DFT results

Compound  Symmetry  Case  Method  E_strained − E_unstrained [meV atom⁻¹]  Stress along the uniaxial loading direction (positive for tension) [GPa]
trigonal W2S3Te  P3m1  -2% uniaxial strain along [11-20]  r²SCAN+D3(BJ)  5.609  -4.696
monoclinic Y2In2Se5S  Cm  -4.5% uniaxial strain along [001]  DFT (LDA)  9.675  -2.396